DFT results

According to LDA, the point defect V_S[0] (site 2 of 3) in Pt2S3Se (Pm) (24-atom supercell, referenced to the pure elements) (remark: doubtful: it includes the strain energy of another functional's geometry) has a formation energy of 2.72 eV.
At the MS1 level, the point defect Cd_Te[0] (next to 2 Cd and 4 Pb) in PbCdSTe (Pmm2) (32-atom supercell, referenced to the pure elements) (remark: doubtful: it includes the strain energy of another functional's geometry) shows a formation energy of 1.21 eV.
At the PET-MAD-S 1.6 (machine-learned potential) level, the point defect V_Si[0] in BaCuSi (P213) (24-atom supercell, referenced to the pure elements) shows a formation energy of 1.56 eV.
According to r2SCAN, a neutral He interstitial in Sc6ReO12 (R-3) (38-atom cell, from the pure elements) has a formation energy of 1.26 eV.
According to SevenNet-l3i5 (machine-learned potential), a neutral Co vacancy (site 1 of 4) in TaNb2MoCo8 (Cm) (36-atom cell, from the pure elements) has a formation energy of 1.34 eV.
According to PET-MAD-S 1.6 (machine-learned potential), a neutral C vacancy in Ca2IrAgC (P4/mmm) (30-atom cell, from the pure elements) has a formation energy of 1.09 eV.
At the rMS-RPBEl level, the point defect N_P[0] (site 1 of 2) in Ga7N2P2As3 (P1) (28-atom supercell, referenced to the pure elements) (remark: doubtful: it includes the strain energy of another functional's geometry) shows a formation energy of 0.79 eV.
At the PET-OMat-S+D3(BJ) (machine-learned potential) level, the point defect V_Se[0] (next to 6 Sr) in Sr3Bi2Se6 (R-3m) (33-atom supercell, referenced to the pure elements) shows a formation energy of 4.41 eV.
At the PET-OMat-S (machine-learned potential) level, the point defect V_Al[0] (next to 1 As and 3 P) in Al8P6AsSb (Amm2) (32-atom supercell, referenced to the pure elements) shows a formation energy of 4.42 eV.
At the PET-OMat-S (machine-learned potential) level, a neutral Cu-on-Se antisite (3-fold site) in Pt4CuSe8 (R-3m) (26-atom cell, from the pure elements) shows a formation energy of 2.17 eV.
According to LAK, a neutral Ga vacancy (site 2 of 4) in Ga4AlAsSb4 (Cm) (30-atom cell, from the pure elements) (remark: doubtful: it includes the strain energy of another functional's geometry) has a formation energy of 2.68 eV.
At the r2SCAN level, a neutral Mo vacancy in TaNb6MoC4 (P3m1) (48-atom cell, from the pure elements) shows a formation energy of 4.15 eV.
According to r2SCAN-L, the point defect V_Pd[0] (site 5 of 6) in Pd15AuIn4 (P4/mmm) (40-atom supercell, referenced to the pure elements) (remark: doubtful: it includes the strain energy of another functional's geometry) has a formation energy of 0.81 eV.
According to PBEsol, the point defect He_i[0] in RbAgInCl6 (C2) (27-atom supercell, referenced to the pure elements) has a formation energy of 0.07 eV.
According to r2SCAN, a neutral Nb vacancy in D022 NbAl3 (I4/mmm) (36-atom cell, Nb-rich) has a formation energy of 2.99 eV.
According to r2SCAN, the point defect V_Pt[0] in W3Ru3Pt2 (Pmmm) (32-atom supercell, referenced to the pure elements) has a formation energy of 3.97 eV.